Simulation summary

- AgZn2ScO4 in P-3m1: r2SCAN formation energy from the elements -2.06 eV/atom
- monoclinic GeSiS₃(010) surface in Pc: band alignment in G0W0 (on r2SCAN's bands) IP (G0W0, most stable surface) 5.97 eV, electron affinity from one-shot GW 3.02 eV